Within r2SCAN with half a core hole, an O atom (neighbours Zn at 1.91 Å (which has 4 O), In at 2.11 Å (5 O), In at 2.19 Å (6 O)) in amorphous In-Ga-Zn-O (In:Ga:Zn = 1:4:1) (melt-quench model no. 4, without defects, 1 eV smearing, energy calibration from the experimental ZnO peak position) (remark: such values missed their lab check; a learned potential made the glass) is found to have an onset of the O K-edge absorption (where the cross-section reaches 0.25 Mb) of 531.28 eV, a centroid of the O K-edge absorption (over 528 to 548 eV) of 538.26 eV, a peak energy of the O K-edge absorption (1st of 4 peaks) of 533.5 eV, a peak energy of the O K-edge absorption (2nd of 4 peaks) of 536.5 eV, a peak energy of the O K-edge absorption (3rd of 4 peaks) of 539.7 eV and a peak energy of the O K-edge absorption (4th of 4 peaks) of 544.7 eV.
Within r2SCAN with a full core hole, an O atom (neighbours Zn at 2.00 Å (which has 4 O), Zn at 2.02 Å (5 O), In at 2.11 Å (6 O), In at 2.19 Å (6 O)) in amorphous In-Zn mixed oxide with a molar In-to-Zn ratio of 2:1 (melt-quench model no. 1, without defects, 1 eV smearing, energy calibration from the experimental ZnO peak position) (remark: such values missed their lab check; a learned potential made the glass) is found to have an onset of the O K-edge absorption (where the cross-section reaches 0.25 Mb) of 531.51 eV, a centroid of the O K-edge absorption (over 528 to 548 eV) of 538.47 eV, a peak energy of the O K-edge absorption (1st of 3 peaks) of 532.8 eV, a peak energy of the O K-edge absorption (2nd of 3 peaks) of 536.5 eV and a peak energy of the O K-edge absorption (3rd of 3 peaks) of 540.0 eV.
An O atom (neighbours Ga at 1.89 Å (which has 4 O), Zn at 1.96 Å (4 O), In at 2.24 Å (5 O), Zn at 2.27 Å (5 O)) in amorphous In-Ga-Zn-O (In:Ga:Zn = 5:1:6) (melt-quench model no. 6, without defects, 1 eV smearing, energy calibration from the experimental ZnO peak position) was studied in r2SCAN with half a core hole (remark: such values missed their lab check; a learned potential made the glass), where its onset of the O K-edge absorption (where the cross-section reaches 0.25 Mb) equals 532.21 eV, its centroid of the O K-edge absorption (over 528 to 548 eV) equals 538.61 eV, its peak energy of the O K-edge absorption (1st of 3 peaks) equals 535.0 eV, its peak energy of the O K-edge absorption (2nd of 3 peaks) equals 539.3 eV and its peak energy of the O K-edge absorption (3rd of 3 peaks) equals 546.8 eV.
An O atom (neighbours Ga at 1.83 Å (which has 4 O), Ga at 1.84 Å (4 O), In at 2.17 Å (5 O)) in InGaZnO4 quenched into the amorphous state at 270 K ps⁻¹ (melt-quench model no. 6, without defects, 1 eV smearing, energy calibration from the experimental ZnO peak position) was studied in LAK with a full core hole on r2SCAN geometries (remark: such values missed their lab check; a learned potential made the glass), where its onset of the O K-edge absorption (where the cross-section reaches 0.25 Mb) equals 532.52 eV, its centroid of the O K-edge absorption (over 528 to 548 eV) equals 538.60 eV, its peak energy of the O K-edge absorption (1st of 2 peaks) equals 534.7 eV and its peak energy of the O K-edge absorption (2nd of 2 peaks) equals 538.2 eV.